Simulation summary

1. scheelite-type barium molybdate: DFT (PBEsol) ΔHf -2.61 eV/atom; vs observed: formation enthalpy = -368.5 kcal/mol, or -2.663 eV/atom (298 K)
2. rhombohedral Cu3TaSSe3 [R3m, #160]: BEEF-vdW ΔHf -0.55 eV/atom
3. monoclinic Ga4AlAsSb4 [Cm, #8]: DFT (PBEsol) ΔHf -0.15 eV/atom
4. tetragonal NiAu2Zn [P4mm, #99]: r2SCAN+rVV10 ΔHf -0.09 eV/atom
5. monoclinic Nb2WS6 [C2/m, #12]: rVV10 ΔHf -0.99 eV/atom
6. monoclinic Zn2PSb2As [Cc, #9]: HSE06 hybrid DFT (remark: doubtful: it includes the strain energy of another functional's geometry) ΔHf -0.04 eV/atom
7. monoclinic In2Ga2N3As [Cm, #8]: HSE06 hybrid DFT (remark: doubtful: it includes the strain energy of another functional's geometry) ΔHf 0.00 eV/atom
8. tetragonal Ru2Co8In5Ga [I4/mmm, #139]: DFT (PBEsol) ΔHf 0.13 eV/atom
9. monoclinic MgHg2SeTe2 [Cm, #8]: MS0 (remark: doubtful: it includes the strain energy of another functional's geometry) ΔHf -0.50 eV/atom
10. orthorhombic bismuth niobate [Cmc21, #36]: DFT (PBEsol) ΔHf -2.16 eV/atom
11. Cs2KRbSe6 [Cm]: SCAN (remark: doubtful: it includes the strain energy of another functional's geometry) ΔHf -0.96 eV/atom
12. rhombohedral Ti2CSb [R-3m, #166]: HSE06 hybrid DFT (remark: doubtful: it includes the strain energy of another functional's geometry) ΔHf -0.75 eV/atom
13. monoclinic Lu4AlGa3C4 [Cm, #8]: DFT (PBEsol) ΔHf -0.43 eV/atom
14. Ca3Bi2Sb [P63/mcm]: MACE-MPA-0 (machine-learned potential) ΔHf -0.83 eV/atom
15. orthorhombic Ni7PdCu4Sn4 [Pmmm, #47]: optB86b-vdW (remark: doubtful: it includes the strain energy of another functional's geometry) ΔHf -0.14 eV/atom
16. Hf2MoZn2 [Cmmm]: rev-vdW-DF2 (remark: doubtful: it includes the strain energy of another functional's geometry) ΔHf -0.12 eV/atom